Computed values

Crystal; Symmetry; Method; Result
ScZrFe2Si2C; Cm; r2SCAN; "scandium 3d density of states at the Fermi energy per eV per scandium atom 0.49; zirconium 4d density of states at the Fermi energy per eV per zirconium atom 0.55; iron 3d density of states at the Fermi energy per eV per iron atom 0.69; silicon 3p density of states at the Fermi energy per eV per silicon atom 0.11; carbon 2p density of states at the Fermi energy per eV per carbon atom 0.069"
LaO12Ti4Zn3; Im-3, No. 204; r²SCAN+U; "lanthanum 5d density of states at the Fermi energy per eV per lanthanum atom 0.018; lanthanum 4f density of states at the Fermi energy per eV per lanthanum atom 0.046; zinc 3d density of states at the Fermi energy per eV per zinc atom 0.001; titanium 3d density of states at the Fermi energy per eV per titanium atom 0.59; oxygen 2p density of states at the Fermi energy per eV per oxygen atom 0.027"
AsNSbSr4; Cmcm, No. 63; r²SCAN+rVV10; "strontium 4d density of states at the Fermi energy per eV per strontium atom 0.14; antimony 5s density of states at the Fermi energy per eV per antimony atom 0.004; antimony 5p density of states at the Fermi energy per eV per antimony atom 0.82; arsenic 4s density of states at the Fermi energy per eV per arsenic atom 0.003; arsenic 4p density of states at the Fermi energy per eV per arsenic atom 0.90; nitrogen 2p density of states at the Fermi energy per eV per nitrogen atom 1.01"
NbTi2V; F-43m, No. 216; r2SCAN; "titanium 3d density of states at the Fermi energy per eV per titanium atom 0.79; niobium 4d density of states at the Fermi energy per eV per niobium atom 0.57; vanadium 3d density of states at the Fermi energy per eV per vanadium atom 0.61"